W2C (P-31m), Cd diffusing by the vacancy mechanism, occupying the W lattice site, associated with a missing W atom by PBEsol on r²SCAN geometries (remark: the same calculation in r2SCAN missed its lab check) => diffusion activation energy at constant vacancy concentration 3.04 eV
Ti2AlN (P63/mmc), Y diffusing by the vacancy mechanism, occupying the Al lattice site, associated with a missing Al atom by r2SCAN meta-GGA (remark: this method missed its lab check; an upper bound) => diffusion activation energy at constant vacancy concentration 0.41 eV
RuAl (Pm-3m), Ga migration by the vacancy mechanism, on Al's site, paired with a vacancy of Al by optB86b-vdW on r²SCAN geometries (remark: the same calculation in r2SCAN missed its lab check; a structure wasn't relaxed in its final electronic state; an upper bound; the vacancy wasn't relaxed in its final electronic state) => diffusion activation energy at constant vacancy concentration 2.90 eV
NbN (P-6m2), Sn diffusing by the vacancy mechanism, occupying the N lattice site, associated with a missing N atom by RPBE on r²SCAN geometries (remark: the same calculation in r2SCAN missed its lab check; an upper bound) => diffusion activation energy at constant vacancy concentration 3.08 eV
RhSi (Pnma), Co diffusing by the vacancy mechanism, Si-site species + V_Si pair, cell setting with b < a < c by PBEsol on r²SCAN geometries (remark: the same calculation in r2SCAN missed its lab check) => diffusion activation energy at constant vacancy concentration 0.39 eV
OsAl (Pm-3m), Zr diffusing by the vacancy mechanism, from substitutional Zr on the Os sublattice plus an Os vacancy, the most stable pair having Zr on an Al site by r2SCAN meta-GGA (remark: this method missed its lab check; an upper bound) => diffusion activation energy at constant vacancy concentration 2.76 eV